r2SCAN molecular dynamics run on SiO2, recoiling O atom, α-quartz structure, bonded to 2 Si, 180-atom cell at 0 K, kicked along [-0.78 1 -0.22 -0.16], 89° from pointing at a bonded neighbour, on a line that passes 0.8 Å from the O atom 3.5 Å ahead, one trajectory after a recoil of 13.1 eV finished: PKA displacement at t = 28.66 fs = 2.12 Å, PKA displacement at t = 42.33 fs = 2.33 Å, PKA displacement at t = 64.83 fs = 2.68 Å, PKA displacement at t = 94.82 fs = 3.10 Å, PKA displacement at t = 139.79 fs = 3.36 Å, PKA displacement at t = 211.04 fs = 3.37 Å
r2SCAN molecular dynamics run on Si3N4, recoiling Si atom, β-Si3N4 structure, bonded to 4 N, 182-atom cell at 0 K, kicked along [0.23 0.03 -0.26 1], 60° from pointing at a bonded neighbour, on a line that passes 1.2 Å from the N atom 3.4 Å ahead, one trajectory after a recoil of 35.7 eV finished: PKA displacement at t = 38.14 fs = 3.40 Å, PKA displacement at t = 55.08 fs = 3.75 Å, PKA displacement at t = 83.48 fs = 3.95 Å, PKA displacement at t = 124.28 fs = 3.85 Å, PKA displacement at t = 186.68 fs = 3.43 Å, PKA displacement at t = 275.79 fs = 3.68 Å
r2SCAN molecular dynamics run on SiC (F-43m, No. 216), C knock-on, bonded to 4 Si, 184-atom cell at 0 K, kicked along [0.75 0.4 1], 54° from pointing at a bonded neighbour, on a line that passes 1.0 Å from the C atom 2.9 Å ahead, one trajectory after a recoil of 27.1 eV finished: PKA displacement at t = 2.16 fs = 0.44 Å, PKA displacement at t = 3.24 fs = 0.66 Å, PKA displacement at t = 4.92 fs = 0.97 Å, PKA displacement at t = 7.31 fs = 1.39 Å, PKA displacement at t = 10.59 fs = 1.91 Å, PKA displacement at t = 15.87 fs = 2.61 Å
r2SCAN molecular dynamics run on MgO (Fm-3m, No. 225), O knock-on, bonded to 6 Mg, 184-atom cell at 0 K, kicked along [0.59 -0.85 -1], 46° from pointing at a bonded neighbour, on a line that passes 0.8 Å from the Mg atom 3.5 Å ahead, one trajectory after a recoil of 35.7 eV finished: PKA displacement at t = 27.68 fs = 2.99 Å, PKA displacement at t = 42.84 fs = 3.08 Å, PKA displacement at t = 62.86 fs = 3.09 Å, PKA displacement at t = 93.24 fs = 2.93 Å, PKA displacement at t = 139.22 fs = 3.08 Å, PKA displacement at t = 211.3 fs = 3.03 Å
r2SCAN molecular dynamics run on Al2O3, Al knock-on, corundum structure, bonded to 6 O, 190-atom cell at 0 K, kicked about 3° off [0001], 46° from pointing at a bonded neighbour, on a line that passes 0.1 Å from the Al atom 2.6 Å ahead, one trajectory after a recoil of 27.1 eV finished: PKA displacement at t = 3.23 fs = 0.44 Å, PKA displacement at t = 4.86 fs = 0.65 Å, PKA displacement at t = 7.41 fs = 0.94 Å, PKA displacement at t = 11.43 fs = 1.25 Å, PKA displacement at t = 16.98 fs = 1.35 Å, PKA displacement at t = 23.99 fs = 1.23 Å
r2SCAN molecular dynamics run on AlN (P63mc, No. 186), Al knock-on, wurtzite structure, bonded to 4 N, 192-atom cell at 0 K, kicked along [0.91 -0.22 -0.69 -1], 48° from pointing at a bonded neighbour, on a line that passes 0.9 Å from the N atom 4.3 Å ahead, one trajectory after a recoil of 42.8 eV finished: PKA displacement at t = 35.96 fs = 3.70 Å, PKA displacement at t = 55.82 fs = 3.97 Å, PKA displacement at t = 81.74 fs = 4.27 Å, PKA displacement at t = 121.57 fs = 4.60 Å, PKA displacement at t = 182.83 fs = 4.22 Å, PKA displacement at t = 270.62 fs = 4.41 Å
r2SCAN molecular dynamics run on ordered Si0.5Ge0.5 (F-43m, No. 216), Si knock-on, bonded to 4 Ge, 144-atom cell at 0 K, kicked along [0.34 0.92 -1], 49° from pointing at a bonded neighbour, on a line that passes 1.0 Å from the Si atom 3.8 Å ahead, one trajectory after a recoil of 10.9 eV finished: PKA displacement at t = 3.92 fs = 0.34 Å, PKA displacement at t = 5.26 fs = 0.45 Å, PKA displacement at t = 8.03 fs = 0.67 Å, PKA displacement at t = 10.97 fs = 0.89 Å, PKA displacement at t = 17.36 fs = 1.33 Å, PKA displacement at t = 25.86 fs = 1.86 Å
r2SCAN molecular dynamics run on Si (Fd-3m, No. 227), Si knock-on, bonded to 4 Si, 144-atom cell at 0 K, kicked along [0.84 -0.49 -1], 15° from pointing at a bonded neighbour, on a line that passes 0.6 Å from the Si atom 2.3 Å ahead, one trajectory after a recoil of 14.3 eV finished: PKA displacement at t = 36.8 fs = 1.29 Å, PKA displacement at t = 56.94 fs = 1.47 Å, PKA displacement at t = 84.88 fs = 1.56 Å